a-InGaZnO4 (cooling rate 3 K/ps), O atom (bonded to 1 In and 3 Zn; 3.34 Å from the defect) at an O vacancy holding one H (charge +1; as H on metal; the missing O was bonded to 2 Ga and 1 Zn; nearest metals Ga at 1.8 Å, Ga at 2.0 Å, Zn at 2.7 Å, Zn at 2.9 Å and Zn at 3.2 Å) | r2SCAN meta-GGA (remark: such values missed their lab check; a learned potential made the glass) | C_Q(¹⁷O) 0.89 MHz | asymmetry η_Q of the quadrupole coupling tensor 0.77
amorphous oxide of In and Ga in the atomic ratio 1:2, O atom (bonded to 3 Ga; 2.94 Å from the defect) at an O vacancy holding one H (charge +1; as H on metal; the missing O was bonded to 2 In and 1 Ga; nearest metals Ga at 1.9 Å, In at 2.2 Å, In at 2.4 Å, Ga at 3.0 Å and Ga at 3.4 Å) | r2SCAN meta-GGA (remark: such values missed their lab check; a learned potential made the glass) | C_Q(¹⁷O) 6.27 MHz | asymmetry η_Q of the quadrupole coupling tensor 0.07
amorphous In-Ga-Zn oxide (In:Ga:Zn = 1:1:4), O atom (bonded to 1 In and 3 Zn; 3.02 Å from the defect) at interstitial H (charge -1; as H on metal; nearest metals Zn at 1.7 Å, In at 1.9 Å, Zn at 2.5 Å, In at 2.9 Å and Zn at 3.2 Å) | LAK on r²SCAN geometries (remark: such values missed their lab check; a learned potential made the glass; usually not the lowest form at this charge) | C_Q(¹⁷O) -1.89 MHz
amorphous indium gallium zinc oxide with an atomic ratio of In:Ga:Zn = 10:1:1, O atom (bonded to 3 In and 1 Zn at 2.13 to 2.24 Å), non-defective cell, melt-quench realization 2 | r²SCAN with semicore states (remark: such values missed their lab check; a learned potential made the glass) | C_Q(¹⁷O) 1.40 MHz
amorphous In-Ga-Zn oxide (In:Ga:Zn = 1:4:1), O atom (bonded to 3 Ga; 2.63 Å from the defect) at an O vacancy holding one H (charge +1; as H on metal; the missing O was bonded to 3 Ga; nearest metals Ga at 1.8 Å, Ga at 2.0 Å, Ga at 2.1 Å, Ga at 2.8 Å and Ga at 3.4 Å) | LAK on r²SCAN geometries (remark: such values missed their lab check; a learned potential made the glass) | C_Q(¹⁷O) 6.39 MHz
amorphous In-Ga-Zn oxide (In:Ga:Zn = 5:1:3), O atom (neighbours Zn at 1.99 Å (which has 4 O), In at 2.18 Å (6 O), In at 2.20 Å (5 O), In at 2.20 Å (5 O); 2.79 Å from the defect) at an O vacancy holding one H (charge +1; as H on metal; the missing O was bonded to 3 In and 1 Zn; nearest metals Zn at 1.8 Å, In at 2.2 Å, In at 2.3 Å, In at 2.5 Å and In at 3.6 Å) | LAK on r²SCAN geometries (remark: such values missed their lab check; a learned potential made the glass; the sign means little, as η is near 1) | C_Q(¹⁷O) -1.37 MHz | asymmetry η_Q of the quadrupole coupling tensor 0.93
amorphous indium gallium zinc oxide with an atomic ratio of In:Ga:Zn = 2:1:1, O atom (bonded to 2 In and 1 Ga; 3.45 Å from the defect) at interstitial H (charge -1; as a hydroxyl; nearest metals In at 2.5 Å, In at 2.7 Å, Zn at 2.8 Å, Zn at 2.8 Å and In at 2.9 Å) | HSE06 on r²SCAN geometries (remark: such values missed their lab check; a learned potential made the glass; the structure isn't a minimum in HSE06; metals trap two of the electrons, and in HSE06 such forms are almost never as stable as charge +1; includes a lasting rearrangement of the glass) | C_Q(¹⁷O) 5.24 MHz
amorphous Ga-Zn oxide (Ga:Zn = 1:1), O atom (bonded to 2 Ga and 2 Zn; 3.93 Å from the defect) at interstitial H (charge -1; as a hydroxyl; nearest metals Zn at 2.5 Å, Ga at 2.6 Å, Zn at 2.6 Å, Zn at 2.6 Å and Zn at 2.6 Å) | LAK on r²SCAN geometries (remark: such values missed their lab check; a learned potential made the glass; it may ionize in a larger cell; metals trap two of the electrons, and in HSE06 such forms are almost never as stable as charge +1; includes a lasting rearrangement of the glass) | C_Q(¹⁷O) 3.04 MHz
amorphous In-Ga-Zn oxide (In:Ga:Zn = 1:3:2), O atom (bonded to 1 In, 1 Ga and 2 Zn; 3.19 Å from the defect) at interstitial H (charge +1; as a hydroxyl; nearest metals Zn at 2.4 Å, In at 2.5 Å, In at 2.8 Å, Ga at 2.9 Å and Zn at 2.9 Å) | r2SCAN meta-GGA (remark: such values missed their lab check; a learned potential made the glass; the sign means little, as η is near 1) | C_Q(¹⁷O) -1.95 MHz | asymmetry η_Q of the quadrupole coupling tensor 0.92
amorphous oxide of In and Ga in the atomic ratio 1:1, O atom (bonded to 2 In and 1 Ga; 2.86 Å from the defect) at interstitial H (charge -1; as H on metal; nearest metals In at 1.7 Å, In at 2.0 Å, Ga at 3.2 Å, Ga at 3.5 Å and In at 3.5 Å) | r2SCAN meta-GGA (remark: such values missed their lab check; a learned potential made the glass; usually not the lowest form at this charge; includes a lasting rearrangement of the glass) | C_Q(¹⁷O) 4.85 MHz | asymmetry η_Q of the quadrupole coupling tensor 0.58
amorphous oxide of In and Ga in the atomic ratio 1:5, O atom (bonded to 1 In and 3 Ga; 2.67 Å from the defect) at an O vacancy holding one H (charge -1; as H on metal; the missing O was bonded to 1 In and 2 Ga; nearest metals Ga at 1.9 Å, In at 2.0 Å, Ga at 2.4 Å, Ga at 3.4 Å and Ga at 3.6 Å) | HSE06 on r²SCAN geometries (remark: such values missed their lab check; a learned potential made the glass; metals trap two of the electrons, and in HSE06 such forms are almost never as stable as charge +1; the sign means little, as η is near 1) | C_Q(¹⁷O) 3.12 MHz
amorphous indium gallium zinc oxide with an atomic ratio of In:Ga:Zn = 2:3:1, O atom (bonded to 2 Ga and 1 Zn; 2.48 Å from the defect) at an O vacancy holding one H (charge -1; as H on metal; the missing O was bonded to 1 In and 2 Ga; nearest metals Ga at 1.8 Å, Ga at 1.8 Å, In at 2.1 Å, Ga at 3.6 Å and Ga at 3.6 Å) | r2SCAN meta-GGA (remark: such values missed their lab check; a learned potential made the glass; it may ionize in a larger cell; metals trap two of the electrons, and in HSE06 such forms are almost never as stable as charge +1; the sign means little, as η is near 1) | C_Q(¹⁷O) 5.05 MHz | asymmetry η_Q of the quadrupole coupling tensor 0.94